Computed values

Formula; Symmetry; Functional; Average electron effective mass [m_e]; measured
C₁₅H₁₃BrO₄; P1̄; r2SCAN+rVV10; 8.10; -
NaIO₂F₂; Cmcm; r2SCAN; 2.00; -
Sr₃TeO₄Br₂; Amm2; r2SCAN; 1.10; -
C28H36O2S4Si2; P-1; r2SCAN+rVV10; 0.92; -
Ca₃P₄; Fdd2; r2SCAN; 0.63; -
RbNa3Ca4Br12; Im-3; r2SCAN+rVV10; 0.36; -
Y(SH)S; P2₁/m; r2SCAN; 1.10; -
MgGeIrO₆; P3̄1c; r2SCAN; 1.60; -
CsHg₂PuBr₈; P1̄; r2SCAN+rVV10; 13.00; -
K₂LaPrO₄; P2/m; r2SCAN; 0.81; -
TlAgPbF₆; P4₂nm; r2SCAN; 4.30; -
AcSI; R3̄m; r2SCAN+rVV10; 1.30; -
C₃₀H₃₆Br₂N₂O₄; P1̄; r2SCAN+rVV10; 5.30; -
Li₂LaCeS₄; P2/m; r2SCAN; 0.90; -
Rb₂NiCl₆; Fm3̄m; r2SCAN+U+rVV10; 0.90; -
Ba₁₁InSb₉; Iba2; r2SCAN+rVV10; 1.90; -
ErAsTe; Pnma; r2SCAN; 0.20; -
Ac5Ru2O12; C2/m; r2SCAN; 17.00; -
C₂₈H₂₆N₄NiO₁₀; P1̄; r2SCAN+rVV10; 10.00; -
CsWAsO₆; Ima2; r2SCAN; 1.40; -
barium zinc oxysulfide; P3m1; r2SCAN; 0.28; -
Pr₃ReO₇; Cmcm; r2SCAN; 4.20; -
C₃H₆CdO₆; C2/c; r2SCAN+rVV10; 2.30; -
Sr2NiHfS5; Cmc21; r2SCAN; 1.80; -
Li₂InIO₆; R3; r2SCAN; 0.51; -
silver bismuth tungstate; I4̄; r2SCAN; 1.30; -
CsRb₂TlBr₄; P2/m; r2SCAN+rVV10; 0.67; -
Lu3IrO7; P21/m; r2SCAN; 4.00; -
In2Se3; I41/amd; r2SCAN+rVV10; 0.12; In2Se3 (phase not stated): electron mass = 0.24 m_e
K₂CeCuF₈; P1̄; r2SCAN; 20.00; -
(H₃O)AsF₆; P1̄; r2SCAN+rVV10; 0.79; -
CsLa2AgS4; Cmcm; r2SCAN+rVV10; 0.91; -